Simulation summary

compound & symmetry & system & theory & ionisation energy I at the semilocal level [eV] & EA (semi-local DFT) [eV] \\
\hline
orthorhombic MgGeN2 & Pna21 & (010) surface & r2SCAN & 5.93 & 2.61 \\
rutile GeO2 & - & (110) surface & r2SCAN & 8.44 & 5.93 \\